Task: estimate the r2SCAN meta-GGA result for the (110) orthorhombic diniobium carbide surface in No. 60.
Answer: surface energy 3.0 J/m2

Task: estimate the the bands' velocities (r2SCAN, with PBEsol's spin-orbit correction) result for orthorhombic TaFeP in No. 62.
Answer: plasma energy in r2SCAN, with any correction for spin-orbit coupling 1.78 eV